Calculated properties

crystal, symmetry, system, theory, result
Co2SnSi, Imm2, under biaxial strain of -1% in the (100) plane, DFT (PBE), average DOS within approximately ±0.4 eV of the Fermi level 0.645 states/eV per atom; ΔE vs. the undeformed cell 2.828 meV/atom; avg. in-plane stress (+ = tension) -3.042 GPa
Nb2W2SSe7, P3m1, -, r2SCAN+D3(BJ), average DOS within approximately ±0.4 eV of the Fermi level 0.361 states/eV per atom